First-principles data

formula & symmetry & case & theory & result & lab value \\
\hline
Pt$_{3}$S$_{2}$Se$_{4}$ & P$\bar{3}$m1, no. 164 & Sn$_\text{Pt}$ (next to 6 Se), 1 out of 12 & PBE+D3(BJ) & unit cell dimension a 3.711 Å; cell parameter along the c axis 14.57 Å; average of the 6 shortest interatomic distances from the doping site 2.669 Å; relative change in mean atomic volume 2.373 % & - \\
(110)-oriented β-mercury sulfide surface & F$\bar{4}$3m, no. 216 & film thickness 16.6 Å & DFT-LDA & ionization energy 5.70 eV & HgS (phase not stated): ionisation energy = 5.9 eV (photoelectric threshold) \\